Simulation summary

compound & system & functional & remark & result \\
\hline
Ga2O3 with an amorphous structure & Ga atom (with a share of the trapped electrons; neighbours O at 1.87, 1.90 and 1.97 Å; nearest metal Ga at 2.49 Å; 1.63 Å from the defect) at an O vacancy (charge 0; the missing O was bonded to 2 Ga; nearest metals Ga at 1.4 Å, Ga at 1.6 Å, Ga at 2.7 Å, Ga at 3.6 Å and Ga at 3.6 Å) & LAK on r2SCAN geometries & such values missed their lab check; a learned potential made the glass; the sign means little, as η is near 1 & ⁷¹Ga quadrupole coupling constant (C_Q) 27.7 MHz; quadrupole asymmetry parameter η 0.99 \\
gallium zinc oxide (amorphous, 1 Ga per 1 Zn) & Ga atom (bonded to 5 O; 3.86 Å from the defect) at an O vacancy (charge 0; the missing O was bonded to 1 Ga and 3 Zn; nearest metals Zn at 1.4 Å, Zn at 1.8 Å, Zn at 2.1 Å, Ga at 2.2 Å and Ga at 3.5 Å) & LAK on r2SCAN geometries & such values missed their lab check; a learned potential made the glass & ⁷¹Ga quadrupole coupling constant (C_Q) -22.2 MHz \\
indium gallium oxide (amorphous, 1 In per 5 Ga) & Ga atom (neighbours O at 1.87, 1.93, 1.97 and 2.02 Å; H at 1.67 Å; nearest metal Ga at 2.82 Å; 1.67 Å from the defect) at an O vacancy with two H 3.9 and 4.1 Å away (charge 0; as two H on metals; the missing O was bonded to 3 Ga; the metals nearest to the vacant site are Ga at 2.1 Å, Ga at 2.1 Å, Ga at 2.8 Å, Ga at 2.9 Å and Ga at 2.9 Å) & LAK on r2SCAN geometries & such values missed their lab check; a learned potential made the glass; includes a lasting rearrangement of the glass & ⁷¹Ga quadrupole coupling constant (C_Q) 17.7 MHz; quadrupole asymmetry parameter η 0.54 \\
a-InGaZnO (In:Ga:Zn = 1:3:6) & Ga atom (bonded to 4 O; to 5 O without the defect; 3.05 Å from the defect) at interstitial H (charge +1; as a hydroxyl; nearest metals Zn at 2.4 Å, Zn at 2.4 Å, Zn at 2.5 Å, Ga at 2.6 Å and Zn at 2.6 Å) & r²SCAN & such values missed their lab check; a learned potential made the glass & ⁷¹Ga quadrupole coupling constant (C_Q) 19.3 MHz; quadrupole asymmetry parameter η 0.39 \\
amorphous Ga-Zn oxide (Ga:Zn = 1:2) & Ga atom (bonded to 4 O; 3.78 Å from the defect) at an O vacancy holding two H (charge +2; as one H on metal and a hydroxyl; the missing O was bonded to 4 Zn; nearest metals Zn at 1.8 Å, Zn at 1.9 Å, Zn at 2.1 Å, Zn at 2.4 Å and Zn at 3.4 Å) & HSE06 on r2SCAN geometries & such values missed their lab check; a learned potential made the glass & ⁷¹Ga quadrupole coupling constant (C_Q) 23.0 MHz \\
amorphous Ga-Zn oxide (Ga:Zn = 5:1) & Ga atom (bonded to 4 O; 2.59 Å from the defect) at an O vacancy (charge +2; the missing O was bonded to 3 Ga; nearest metals Ga at 1.8 Å, Ga at 2.4 Å, Ga at 2.6 Å, Ga at 2.9 Å and Ga at 3.3 Å) & r²SCAN & such values missed their lab check; a learned potential made the glass; includes a lasting rearrangement of the glass & ⁷¹Ga quadrupole coupling constant (C_Q) 33.8 MHz; quadrupole asymmetry parameter η 0.70 \\
amorphous In-Ga oxide (In:Ga = 1:2) & Ga atom (bonded to 4 O; 2.96 Å from the defect) at interstitial H (charge -1; as a hydroxyl; nearest metals Ga at 2.3 Å, Ga at 2.4 Å, Ga at 2.6 Å, Ga at 3.0 Å and In at 3.3 Å) & LAK on r2SCAN geometries & such values missed their lab check; a learned potential made the glass; metals trap two of the electrons, and in HSE06 such forms are almost never as stable as charge +1 & ⁷¹Ga quadrupole coupling constant (C_Q) -11.9 MHz \\
a-InGaZnO (In:Ga:Zn = 2:1:1) & Ga atom (bonded to 4 O; 3.36 Å from the defect) at interstitial H (charge -1; as a hydroxyl; nearest metals Zn at 2.6 Å, Ga at 2.7 Å, In at 2.7 Å, In at 2.7 Å and Zn at 3.1 Å) & LAK on r2SCAN geometries & such values missed their lab check; a learned potential made the glass; it may ionize in a larger cell; metals trap two of the electrons, and in HSE06 such forms are almost never as stable as charge +1 & ⁷¹Ga quadrupole coupling constant (C_Q) 16.1 MHz \\
indium gallium oxide (amorphous, 1 In per 1 Ga) & Ga atom (bonded to 4 O; 3.62 Å from the defect) at an O vacancy holding one H (charge +1; as H on metal; the missing O was bonded to 1 In and 2 Ga; nearest metals Ga at 1.6 Å, In at 2.2 Å, Ga at 2.8 Å, In at 3.4 Å and Ga at 3.6 Å) & LAK on r2SCAN geometries & such values missed their lab check; a learned potential made the glass; includes a lasting rearrangement of the glass & ⁷¹Ga quadrupole coupling constant (C_Q) -18.9 MHz \\
indium gallium oxide (amorphous, 2 In per 1 Ga) & Ga atom (bonded to 4 O; 3.82 Å from the defect) at an O vacancy (charge +2; the missing O was bonded to 3 In; nearest metals In at 1.8 Å, In at 2.1 Å, In at 2.5 Å, In at 3.3 Å and Ga at 3.3 Å) & HSE06 on r2SCAN geometries & such values missed their lab check; a learned potential made the glass; includes a lasting rearrangement of the glass & ⁷¹Ga quadrupole coupling constant (C_Q) 27.7 MHz \\
a-InGaZnO (In:Ga:Zn = 1:1:2) & Ga atom (bonded to 4 O; 3.81 Å from the defect) at an O vacancy holding one H (charge -1; as H on metal; the missing O was bonded to 1 In, 1 Ga and 2 Zn; nearest metals In at 1.7 Å, Zn at 2.1 Å, Zn at 2.2 Å, Ga at 2.6 Å and Ga at 3.5 Å) & HSE06 on r2SCAN geometries & such values missed their lab check; a learned potential made the glass; metals trap two of the electrons, and in HSE06 such forms are almost never as stable as charge +1 & ⁷¹Ga quadrupole coupling constant (C_Q) 9.0 MHz \\
a-InGaZnO4 model prepared by cooling at 3 K/ps & Ga atom (bonded to 4 O; 3.71 Å from the defect) at an O vacancy (charge +2; the missing O was bonded to 2 Ga and 2 Zn; nearest metals Ga at 2.1 Å, Zn at 2.2 Å, Zn at 2.3 Å, Ga at 2.4 Å and In at 3.4 Å) & LAK on r2SCAN geometries & such values missed their lab check; a learned potential made the glass & ⁷¹Ga quadrupole coupling constant (C_Q) 18.7 MHz \\